| formula | system | theory | remark | result |
|---|---|---|---|---|
| hydroxylated monoclinic HfO2(-111) slab with a terminal OH density of 2.3 nm⁻² and a bridging OH density of 2.3 nm⁻² | reaction [C6H6N]* + Ru(EtCp)2 → EtCp* + [C6H6N]Ru(EtCp) (Ru(EtCp)2 = bis(ethylcyclopentadienyl)ruthenium) at a full inhibitor layer of aniline (bound by aniline + OH* → C6H6N* + H2O; 4.6 per nm²), less one molecule per cell,, surface cell area 1.31 nm², p = 10 Pa | transition-state theory on optB88-vdW//r2SCAN+rVV10 | not checked against measurements; from a constrained structure, not a true saddle; the final products' energy is unknown; with estimated vibrations | log10 of the net rate per site in s⁻¹, ignoring competing reactions (150 °C) -67.3; log10 of the net rate per site in s⁻¹, ignoring competing reactions (250 °C) -54.7; log10 of the net rate per site in s⁻¹, ignoring competing reactions (350 °C) -46.1 |
| TiN(111) surface with a full O monolayer at bulk-continuation N sites, one in three O present as O-H | reaction O-H* + Mo(C6H6)2 → O-Mo(C6H6)(C6H6·H)*, surface cell area 0.93 nm², p = 10 Pa | transition-state theory on optB88-vdW//r2SCAN+rVV10 | r2SCAN+rVV10 missed its lab check on sticking probabilities; a lower path may exist; a structure isn't fully relaxed; the path was followed in a higher electronic state; the product can fall back, so it assumes a further step that takes 1 s; with estimated vibrations | log10 of the net rate per site in s⁻¹, ignoring competing reactions (150 °C) -12.2; log10 of the net rate per site in s⁻¹, ignoring competing reactions (250 °C) -12.1; log10 of the net rate per site in s⁻¹, ignoring competing reactions (350 °C) -12.1; log10 of the net rate per site in s⁻¹, ignoring competing reactions (450 °C) -12.1 |